DFT results

We ran r2SCAN on r2SCAN+rVV10 geometries on a surface Zn atom (bonded to 3 O, and to F of the adsorbate; 1.5 Å below the adsorbate-free surface's top heavy atom) beside the adsorbed product of the step O-H* + WF6 → O-WF5* + HF on hydroxylated wurtzite ZnO(0001) with a bridging OH density of 5.6 × 10¹⁴ cm⁻² (adsorbed at a surface density of 0.92 × 10¹⁴ per cm²) (remark: the slab has an unscreened polarization field; the product may have lower forms) and found that its ground-state QTAIM charge of Zn is 1.31 e and its Bader atomic charge q(Zn) in the core-hole final state, hole charge counted is 1.91 e. When the Al(Ga)–Sn(Ga) pair in indium gallium zinc oxide in P2/m (+1 charge state, Ga and Zn arranged in ordered rows) is calculated with r²SCAN, the Bader atomic charge at a single Zn site (distance to defect centre: 4.4 Å) is 1.33 e and the Bader atomic charge at a single Ga site (distance to defect centre: 4.9 Å) is 1.93 e.